First-principles data

| Crystal | Space group | Method | Formation energy from the elements [eV per atom] |
|---|---|---|---|
| ordered Ba0.25Sr0.75ClI | I4mm | r2SCAN+SOC | -2.4 |